Calculated properties

DFT (PBEsol) gives a (11-20) film of LiPd (about 10 Å thick, with Zn for the outermost Li) (remark: doubtful) a density of states within about 0.2 eV of the Fermi level of 0.376 states/eV per atom. DFT (PBE) gives MgAg in Pm-3m a density of states within about 0.2 eV of the Fermi level of 0.272 states/eV per atom and a mean Fermi velocity of 12.81 10⁵ m/s. DFT-LDA predicts that a (110)-oriented film of copper (about 9 Å thick, with palladium in place of the outermost copper) (remark: doubtful) has a density of states within about 0.2 eV of the Fermi level of 0.504 states/eV per atom. DFT (PBEsol) predicts that the (11-20) surface of WC-type TaC in P-6m2 (10.7 Å film) has a density of states within about 0.2 eV of the Fermi level of 0.614 states/eV per atom.